| compound | symmetry | theory | result |
|---|---|---|---|
| lanthanum iridium selenide La6IrSe5 | C2/m | r2SCAN+rVV10 | states at the Fermi level per eV per atom of its element (La 5d) 0.86; states at the Fermi level per eV per atom of its element (La 4f) 0.093; states at the Fermi level per eV per atom of its element (Ir 5d) 0.16; states at the Fermi level per eV per atom of its element (Se 4p) 0.059 |
| intermetallic BaRh2In2 | Fddd | r²SCAN | states at the Fermi level per eV per atom of its element (Ba 5d) 0.089; states at the Fermi level per eV per atom of its element (Rh 4d) 0.10; states at the Fermi level per eV per atom of its element (In 5s) 0.015; states at the Fermi level per eV per atom of its element (In 5p) 0.069 |
| intermetallic La5Ga2Bi | I4/mcm | r²SCAN | states at the Fermi level per eV per atom of its element (La 5d) 0.84; states at the Fermi level per eV per atom of its element (La 4f) 0.083; states at the Fermi level per eV per atom of its element (Ga 4s) 0.015; states at the Fermi level per eV per atom of its element (Ga 4p) 0.28; states at the Fermi level per eV per atom of its element (Bi 6s) 0.009; states at the Fermi level per eV per atom of its element (Bi 6p) 0.11 |
| Ta2VC2 | C2/m | r²SCAN | states at the Fermi level per eV per atom of its element (Ta 5d) 0.40; states at the Fermi level per eV per atom of its element (V 3d) 0.92; states at the Fermi level per eV per atom of its element (C 2p) 0.082 |
| intermetallic Au2AgGa | P4/mmm | r²SCAN | states at the Fermi level per eV per atom of its element (Au 5d) 0.099; states at the Fermi level per eV per atom of its element (Ag 4d) 0.047; states at the Fermi level per eV per atom of its element (Ga 4s) 0.26; states at the Fermi level per eV per atom of its element (Ga 4p) 0.26 |
| NaCuCo2F8 | Cmmm | r2SCAN+U | states at the Fermi level per eV per atom of its element (Cu 3d) 1.01; states at the Fermi level per eV per atom of its element (Co 3d) 1.94; states at the Fermi level per eV per atom of its element (F 2p) 0.18 |
| intermetallic MgZrAgZn | F-43m | r²SCAN | states at the Fermi level per eV per atom of its element (Zr 4d) 1.02; states at the Fermi level per eV per atom of its element (Ag 4d) 0.073; states at the Fermi level per eV per atom of its element (Zn 3d) 0.011 |
| La4Pd12Sn | Im-3m | r²SCAN | states at the Fermi level per eV per atom of its element (La 5d) 0.29; states at the Fermi level per eV per atom of its element (La 4f) 0.040; states at the Fermi level per eV per atom of its element (Pd 4d) 0.13; states at the Fermi level per eV per atom of its element (Sn 5s) 0.017; states at the Fermi level per eV per atom of its element (Sn 5p) 0.70 |
| SrCuIrO5 | C2/c | r2SCAN+U | states at the Fermi level per eV per atom of its element (Sr 4d) 0.007; states at the Fermi level per eV per atom of its element (Cu 3d) 0.012; states at the Fermi level per eV per atom of its element (Ir 5d) 0.13; states at the Fermi level per eV per atom of its element (O 2p) 0.036 |
| Sc3BiAsO | P21/m | r²SCAN | states at the Fermi level per eV per atom of its element (Sc 3d) 0.72; states at the Fermi level per eV per atom of its element (Bi 6s) 0.004; states at the Fermi level per eV per atom of its element (Bi 6p) 0.078; states at the Fermi level per eV per atom of its element (As 4s) 0.006; states at the Fermi level per eV per atom of its element (As 4p) 0.036; states at the Fermi level per eV per atom of its element (O 2p) 0.035 |
| intermetallic Ba2Ag3ZnAl4 | P-4m2 | r²SCAN | states at the Fermi level per eV per atom of its element (Ba 5d) 0.84; states at the Fermi level per eV per atom of its element (Ag 4d) 0.073; states at the Fermi level per eV per atom of its element (Zn 3d) 0.016; states at the Fermi level per eV per atom of its element (Al 3p) 0.88 |
| intermetallic Sr3Ga8 | Immm | r²SCAN | states at the Fermi level per eV per atom of its element (Sr 4d) 0.32; states at the Fermi level per eV per atom of its element (Ga 4s) 0.026; states at the Fermi level per eV per atom of its element (Ga 4p) 0.26 |